Calculated properties

Q: What does r2SCAN+rVV10 give for NaAlP8 in P-1?
A: The V/N is 19 Å³ per atom.

Q: What does r2SCAN+U give for GdMnO4 in P4/nmm?
A: The V/N is 11 Å³ per atom.